Calculated properties

Within DFT-PBEsol, PtNiGeSi (P2<sub>1</sub>, no. 4) (+2% (100) biaxial strain) is found to have a unit cell dimension a of 4.806 Å, a b-axis length of 4.636 Å, a c-axis lattice parameter of 5.120 Å, a density of 10.50 g/cm³, a mean nearest-neighbour distance of 2.407 Å and a minimum distance from Ge to its nearest neighbors of 2.440 Å.
Within DFT-PBE, TaNb<sub>2</sub>N<sub>3</sub> (Cm, no. 8) is found to have an average N-site bond length (6 nearest neighbors) of 2.239 Å.
Within LAK, Hf<sub>5</sub>ZrN<sub>6</sub> (P-3m1, no. 164) is found to have a density of states N(E) averaged over approximately E<sub>F</sub> ± 0.4 eV of 0.307 states/eV per atom.
Within HSE06@PBE, ordered Ge<sub>1.5</sub>Si<sub>1.5</sub>N<sub>4</sub> (Pm, no. 6) (+1.6% biaxial strain in (001), no Poisson relaxation) is found to have a theoretical bandgap energy of 4.49 eV.